Crystal  Case  Method  Remark  Rising-edge energy at 0.25 Mb in the O K-edge absorption spectrum [eV]  Intensity-weighted mean energy of the O K-edge absorption (528–548 eV) [eV]  Position of the 1st of 4 absorption peaks at the O K edge [eV]  O K-edge absorption peak energy (2nd of 4 peaks) [eV]  Photon energy at the 3rd of 4 O K-edge absorption maxima [eV]  O K-edge XANES peak energy (peak 4 of 4) [eV]
amorphous InGaZnO4 of low density (5.53 g/cm³)  O atom (neighbours Ga at 1.85 Å (which has 5 O), Ga at 1.87 Å (4 O), In at 2.19 Å (5 O)), defect-free, quenched sample 5, 1 eV broadening, energy scale calibrated to ZnO's measured peak  r2SCAN with a full core hole  such values missed their lab check; a learned potential made the glass  531.97  538.93  534.1  537.3  541.7  544.8